Computed values

Task: estimate the RPBE//r2SCAN+rVV10 result for the reaction Zr(Me2amd)2* + 2 F* → Zr vacancy + ZrF2(Me2amd)2(g) (Me2amd = N,N'-dimethylacetamidinate) at a top Zr atom (originally bonded to 6 F; already out on the surface, 6.4 Å from its lattice site) on surface-fluorinated monoclinic ZrO<sub>2</sub>(-111) (F coverage: 18.0 atoms/nm²) (on a reconstructed surface, cell area 1.33 nm²) (remark: not checked against measurements; includes a rearrangement of the surface; the last uptake includes an O atom's return to its site; the surface has many rebuilt forms, and lower ones may exist; the surface is metastable, as it has a lower form).
Answer: ΔE<sub>des</sub> of the etch product 0.73 eV